Task: estimate the HSE06 ΔSCF on r2SCAN+rVV10 geometries result for a surface In atom (bonded to 5 O, and to O of the adsorbate; 1.2 Å below the adsorbate-free surface's top heavy atom; one of 2 alike) beside intact adsorbed hexafluoroacetylacetone (enol) on bare (111) surface of cubic bixbyite In2O3 (surface concentration Γ = 0.56 nm⁻²) (remark: its lab check passed, but had no case like this).
Answer: In 3d5/2 binding energy shift relative to the substrate peak 0.13 eV